We ran DFT-r2SCAN on Ba2CuTiN3 (#129) and found that its total magnetic moment per atom is 0.00 μB/atom.
We ran DFT-r2SCAN on SrMo2O5 (#51) and found that its total magnetic moment per atom is 0.00 μB/atom.
We ran DFT-r2SCAN on CaRuSiSe5 (P21) and found that its total magnetic moment per atom is 0.00 μB/atom.
When Ag3RuCl6 (P21/c) is calculated with r2SCAN+rVV10, the total magnetic moment per atom is 0.00 μB/atom.
When ZnInHfN3 (P3m1) is calculated with DFT-r2SCAN, the total magnetic moment per atom is 0.00 μB/atom.
We ran DFT-r2SCAN on La2AlCr2N5 (P-1) and found that its total magnetic moment per atom is 0.00 μB/atom.
When La4GdO7 (#8) is calculated with DFT-r2SCAN (remark: the magnetic order is undecided), the total magnetic moment per atom is 0.00 μB/atom.
We ran DFT-r2SCAN on Fe5N (#10) and found that its total magnetic moment per atom is 2.25 μB/atom.
When Ni3PdSb3 (Pmn21) is calculated with r2SCAN+rVV10, the total magnetic moment per atom is 0.00 μB/atom.
We ran HSEsol on Cs2LiNbSe4 (#5) and found that its total magnetic moment per atom is 0.00 μB/atom.
When CoCr4Te8 (P-3m1) is calculated with r2SCANh (remark: the magnetic order is undecided), the total magnetic moment per atom is 0.87 μB/atom.
When Hf2Ti3Co2Pd13 (#123) is calculated with DFT-r2SCAN (remark: the magnetic order is undecided), the total magnetic moment per atom is 0.00 μB/atom.